Calculated properties

formula; space group; functional; remark; energy of mixing ΔE_mix (reference states: MgGeO3 and ZnGeO3, both in space group C2/c) [meV/atom]
MgZn3Ge4O12; C2, No. 5; rMS-RPBEl; doubtful: it includes the strain energy of another functional's geometry; -2.142
MgZnGe2O6; C2/c, No. 15; rMS-RPBEl; doubtful: it includes the strain energy of another functional's geometry; -3.708